Calculated properties

transition-state theory on HSE06-D3(BJ)//r²SCAN+rVV10 with a ωB97M-V cluster correction run on F-covered Si(111) with one adatom bound to each topmost Si, etch step (*Si)3SiF + HCl(g) → (*Si)2SiClF + *SiH (HCl breaking the Si-Si back bond), 1.15 nm² cell (remark: r2SCAN+rVV10 missed its lab check on barriers) finished: log10 of the rate of crossing the barrier in s⁻¹ (from the gas at 1 Torr, per free site, 25 °C) = -30.1, log10 of the rate of crossing the barrier in s⁻¹ (from the gas at 1 Torr, per free site, 250 °C) = -15.9, log10 of the rate of crossing the barrier in s⁻¹ (from the gas at 1 Torr, per free site, 600 °C) = -8.1, log10 of the rate constant of crossing the barrier in s⁻¹ (from the adsorbed state, 25 °C) = -23.0
transition-state theory on HSE06-D3(BJ)//r²SCAN+rVV10 with a CCSD(T) cluster correction run on amorphous SiO2 with 4.1 OH per nm², etch step (*O)2SiCl2 + HCl(g) → (*O)SiCl3 + *OH (HCl breaking the Si-O back bond; once the site has reacted with 1 HCl), at the Si that starts bonded to O at 1.60, O at 1.61, Cl at 2.03 and Cl at 2.04 Å, whose 1.61 Å bond breaks, 1.45 nm² cell (remark: r2SCAN+rVV10 missed its lab check on barriers; one patch of a glass that a learned potential made; one site of one small amorphous model; the surface is metastable, as it has a lower form) finished: log10 of the rate of crossing the barrier in s⁻¹ (from the gas at 1 Torr, per free site, 25 °C) = -19.8, log10 of the rate of crossing the barrier in s⁻¹ (from the gas at 1 Torr, per free site, 250 °C) = -10.4, log10 of the rate of crossing the barrier in s⁻¹ (from the gas at 1 Torr, per free site, 600 °C) = -5.3, log10 of the rate constant of crossing the barrier in s⁻¹ (from the adsorbed state, 25 °C) = -16.5, log10 of the rate constant of crossing the barrier in s⁻¹ (from the adsorbed state, 250 °C) = -4.4, log10 of the rate constant of crossing the barrier in s⁻¹ (from the adsorbed state, 600 °C) = 2.0
transition-state theory on RPBE//r²SCAN+rVV10 run on otherwise hydrogen-terminated Ge(001) 2x1 surface, reaction Si2H6(g) → Si2H5* + H* (dissociative adsorption) at the two atoms of one dimer (bare Ge and bare Ge), 2.56 nm² cell (remark: r2SCAN+rVV10 missed its lab check on barriers) finished: log10 of the rate of crossing the barrier in s⁻¹ (from the gas at 1 Torr, per free site, 300 °C) = -4.6, log10 of the rate of crossing the barrier in s⁻¹ (from the gas at 1 Torr, per free site, 400 °C) = -3.7, log10 of the rate of crossing the barrier in s⁻¹ (from the gas at 1 Torr, per free site, 500 °C) = -2.9
transition-state theory on RPBE//r²SCAN+rVV10 run on H-terminated 4H-SiC(0001), reaction SiHCl(g) + H* → SiH2Cl* (insertion in a surface bond) at a surface Si atom, 0.98 nm² cell (remark: not checked against measurements) finished: log10 of the rate of crossing the barrier in s⁻¹ (from the gas at 1 Torr, per free site, 1100 °C) = 0.0, log10 of the rate of crossing the barrier in s⁻¹ (from the gas at 1 Torr, per free site, 1350 °C) = 0.4, log10 of the rate of crossing the barrier in s⁻¹ (from the gas at 1 Torr, per free site, 1600 °C) = 0.7
transition-state theory on RPBE//r²SCAN+rVV10 run on (2×1) Si0.5Ge0.5(100) with one fluorine atom chemisorbed on each atom of the surface dimers, etch step (*Ge)(*GeF)(*Si)SiF + HF(g) → (*GeF)(*Si)SiF2 + *GeH (HF breaking the Si-Ge back bond), at the Si that starts bonded to F at 1.59, Si at 2.35, Ge at 2.39 and Ge at 2.47 Å, whose 2.39 Å bond breaks, 1.22 nm² cell (remark: r2SCAN+rVV10 missed its lab check on barriers; one random arrangement of the alloy) finished: log10 of the rate of crossing the barrier in s⁻¹ (from the gas at 1 Torr, per free site, 25 °C) = -20.0, log10 of the rate of crossing the barrier in s⁻¹ (from the gas at 1 Torr, per free site, 250 °C) = -10.1, log10 of the rate of crossing the barrier in s⁻¹ (from the gas at 1 Torr, per free site, 600 °C) = -4.8
transition-state theory on RPBE//r²SCAN+rVV10 run on β-Si3N4 (0001) surface with NH2 and NH densities of 6.0 and 6.0 nm⁻², respectively, reaction N-GaEt2* + NH3 → N-GaEt(NH2)* + C2H6 (co-reactant's ligand exchange; following N-H* + GaEt3 → N-GaEt2* + C2H6; the grafted Ga is bonded to one N and one NH2 of the surface), 1.50 nm² cell (remark: r2SCAN+rVV10 missed its lab check on barriers) finished: log10 of the rate of crossing the barrier in s⁻¹ (from the gas at 1 Torr, per free site, 100 °C) = -12.5, log10 of the rate of crossing the barrier in s⁻¹ (from the gas at 1 Torr, per free site, 200 °C) = -9.0, log10 of the rate of crossing the barrier in s⁻¹ (from the gas at 1 Torr, per free site, 300 °C) = -6.8, log10 of the rate of crossing the barrier in s⁻¹ (from the gas at 1 Torr, per free site, 400 °C) = -5.2
transition-state theory on ωB97M-V//r²SCAN+rVV10 run on amorphous HfO2 surface with an F coverage of 6.7 nm⁻², ligand transfer F* + SiHCl(CH3)2 → Cl* + SiHF(CH3)2, which hands Cl to a top Hf atom (originally bonded to 5 F and 1 O), 1.19 nm² cell (remark: r2SCAN+rVV10 missed its lab check on barriers; a higher saddle may lie on the way; one patch of a glass that a learned potential made; the barrier may be largely the molecule's release from another site; the surface is metastable, as it has a lower form) finished: log10 of the rate of crossing the barrier in s⁻¹ (from the gas at 1 Torr, per free site, 250 °C) = -0.3, log10 of the rate of crossing the barrier in s⁻¹ (from the gas at 1 Torr, per free site, 350 °C) = -0.1, log10 of the rate constant of crossing the barrier in s⁻¹ (from the adsorbed state, 150 °C) = -0.6, log10 of the rate constant of crossing the barrier in s⁻¹ (from the adsorbed state, 250 °C) = 1.8, log10 of the rate constant of crossing the barrier in s⁻¹ (from the adsorbed state, 350 °C) = 3.5